First-principles data

r2SCAN+rVV10 predicts that Sb14Te13Se8 (R-3) has a volume per atom of 30.8 Å³/atom.
G0W0 from r2SCAN, before the exciton predicts that triclinic ordered Hf0.25Zr0.75O2 (P1, triclinic) has a computed G₀W₀ quasiparticle gap (excitonic effects neglected) of 5.89 eV.